Ni4Au2Sn7 [C2/m]; r²SCAN; elastic stiffness constant C44 42.4 GPa; elastic stiffness constant C55 51.8 GPa; elastic stiffness constant C66 43.3 GPa; elastic stiffness constant C15 -0.3 GPa; elastic stiffness constant C25 -5.9 GPa; elastic stiffness constant C35 3.6 GPa
beta-niobium subcarbide; r²SCAN; interband ε2 at 0.5 eV 63; interband ε2 at 0.75 eV 41; interband ε2 at 1 eV 30; interband ε2 at 1.25 eV 28; interband ε2 at 1.5 eV 25; interband ε2 at 2 eV 25
Cr2C [P-31m]; r²SCAN; plasma frequency ωp 0.98 eV; root-mean-square Fermi velocity 1.31 ×10⁵ m/s; ρ·λ 72.4 ×10⁻¹⁶ Ω m²; ħω_p,min 0.93 eV; maximum Drude plasma frequency 1.00 eV; ρλ product along the best axis 71.1 ×10⁻¹⁶ Ω m²
LaYSbAs [R3m, #160]; r2SCAN+rVV10; density of states at the Fermi energy including spin-orbit interaction 0.11 per eV per atom
AgAlSnS4 [I-4]; r²SCAN; ΔHf -0.70 eV per atom
Au4ZnSn [P2/m, #10]; r²SCAN (remark: metallic, and in good metals electrons carry most of the heat); K/μ 7.28; longitudinal sound velocity vL 2.90 km/s; shear wave velocity 0.99 km/s; average acoustic velocity 1.13 km/s; Debye characteristic temperature 127 K; minimum lattice contribution to the thermal conductivity 0.39 W m⁻¹ K⁻¹
CaMn2PuO6 [R3, #146]; r2SCAN+U; magnitude of the Mn spin magnetic moment with spin-orbit coupling 3.37 Bohr magnetons; magnitude of the Pu spin magnetic moment with spin-orbit coupling 3.69 Bohr magnetons; total ms (with SOC) 11.83 μB per formula unit
CsRbTlBi [Imm2]; r2SCAN+rVV10; CIE L* 61; CIELAB a* (+ red, − green) -1; CIELAB b* (+ yellow, − blue) -7; CIELAB chroma C* 7